First-principles data

r2SCAN predicts that helium hopping between interstitial positions in AlTi2C in No. 194 (highest TS for 2D diffusion in the (001) plane, He coordination: 1 Ti + 2 Al) has a vibrational energy ħω of He in the fixed host (lower of two modes across the path) of 60 meV and a vibrational energy ħω of He in the fixed host (higher of two modes across the path) of 81 meV. r2SCAN gives He bound to the Ni vacancy in AlNi3 in No. 221 (He adjacent to 4 Al and 8 Ni) (remark: run without spin, though r2SCAN would give the crystal moments) a vibrational energy ħω of He in the fixed host (lowest of three modes) of 51 meV, a vibrational energy ħω of He in the fixed host (middle of three modes) of 56 meV and a vibrational energy ħω of He in the fixed host (highest of three modes) of 56 meV.